Simulation summary

At the AMSET without the carriers' screening of phonons (r2SCAN's bands fitted to HSE06's, with spin-orbit coupling) level, BiSc₃S₆ (space group #11) shows a mobility of holes at 900 K by AMSET of 2 cm²/(V s), a peak power factor with holes at 900 K by AMSET of 3.4 μW/(cm K²), a Seebeck coefficient with 10¹⁹ holes per cm³ at 900 K by AMSET of 470 μV/K, a peak figure of merit with holes at 900 K for an assumed lattice of 0.26, a mobility of holes at 900 K by AMSET along the second-best axis of 2 cm²/(V s) and a rate at which polar phonons scatter holes in the pure crystal at 900 K of 573.0 per ps.
At the AMSET without the carriers' screening of phonons (r2SCAN's bands fitted to HSE06's, with spin-orbit coupling) level, K₂WO₄ (potassium tungstate) (space group #12) shows a mobility of holes at 900 K by AMSET of 0.0 cm²/(V s), a peak power factor with holes at 900 K by AMSET of 0.2 μW/(cm K²), a Seebeck coefficient with 10¹⁹ holes per cm³ at 900 K by AMSET of 587 μV/K, a peak figure of merit with holes at 900 K for an assumed lattice of 0.02, a mobility of holes at 900 K by AMSET along the second-best axis of 0.0 cm²/(V s) and a rate at which polar phonons scatter holes in the pure crystal at 900 K of 3644.3 per ps.